Calculated properties

Calculations on the reaction OH* + MeOH → OMe* + H2O (surface group's replacement) on hydroxylated C-type (bixbyite) Y2O3(111) with 3.1 bridging OH per nm² (slab area 1.94 nm² per cell) with r²SCAN+rVV10 yield a saddle-point distance R(H···O) of the bond formed in the reaction of 1.29 Å, a saddle-point distance R(Y···O) of the bond formed in the reaction of 2.41 Å, a TS bond length of the scissile O-H bond of 1.12 Å, a Y-O distance at the transition state (a bond that the reaction breaks, shortest of 3) of 2.35 Å and a Y-O distance at the transition state (a bond that the reaction breaks, longest of 3) of 3.75 Å.
With r²SCAN+rVV10, we obtain for the reaction O-H* + Ti(OiPr)4 → O-Ti(OiPr)3* + iPrOH (first ligand exchange) on hydroxylated wurtzite ZnO(10-10), with 3.0 terminal OH, 3.0 bridging OH and 3.0 H2O per nm² (1.34 nm² cell) (remark: crowded by its periodic images) a TS distance between the H and O atoms that become bonded of 1.12 Å, a TS distance between the Ti and O atoms that become bonded of 2.01 Å, a d(O–H) at the TS (bond cleaved) of 1.34 Å, a d(Ti–O) at the TS (bond cleaved) of 2.07 Å and a lower limit of the transition-state imaginary frequency of 84 cm^-1.
Calculations on the reaction O-H* + SiMe(OMe)3 + H2O → O-SiMe(OMe)2* + MeOH + H2O (first ligand exchange) on (101)-oriented alpha-cristobalite SiO2 with a silanol number of 4.9 OH/nm2 (all single silanols) (slab area 1.63 nm² per cell) with r²SCAN+rVV10 yield a H-O distance at the transition state (a bond that the reaction forms, shorter of two) of 1.14 Å, a H-O distance at the transition state (a bond that the reaction forms, longer of two) of 1.73 Å, a saddle-point distance R(Si···O) of the bond formed in the reaction of 1.83 Å, a transition-state O-H bond length, shorter of the two bonds broken of 1.00 Å, a transition-state O-H bond length, longer of the two bonds broken of 1.26 Å and a TS bond length of the scissile Si-O bond of 1.84 Å.
With r²SCAN+rVV10, we obtain for the reaction N-H* + Ti(OiPr)4 → N-Ti(OiPr)3* + iPrOH (first ligand exchange) on NH-terminated TiN(111) with NH at every N site of the next layer (periodic surface cell, 0.93 nm²) (remark: crowded by its periodic images) a TS distance between the H and O atoms that become bonded of 1.15 Å, a TS distance between the Ti and N atoms that become bonded of 2.02 Å, a d(N–H) at the TS (bond cleaved) of 1.34 Å, a d(Ti–O) at the TS (bond cleaved) of 2.14 Å and a lower limit of the transition-state imaginary frequency of 349 cm^-1.